crystal & system & method & remark & free-surface segregation energy from an interstitial site in bulk Cu (negative if bound) (solute at its most stable site on either fracture surface) [eV] \\
\hline
C solute atom at the Σ3 (111) symmetric tilt grain boundary about [1$\bar{1}$0] in fcc Cu & 1 solute atom per 0.66 nm² & r2SCAN & not checked against measurements & -0.30 \\